First-principles data

| compound | space group | system | method | remark | Fermi contact term for ⁶⁹Ga [MHz] | axial hyperfine coupling constant b of ⁶⁹Ga (with A∥ = a + 2b) [MHz] |
|---|---|---|---|---|---|---|
| wurtzite GaN | P63mc | Al on Ga's site next to Cd on Ga's site, charge 0, spin 1/2, about Cs symmetry, nucleus: Ga with 4 N at 1.94 to 1.95 Å, 3.52 Å from the atom with the most spin | r2SCAN on HSE06 geometries | the isotropic part lacks core polarization; in a test radical the isotropic part was over 25% off the all-electron value | -18.7 | 0.51 |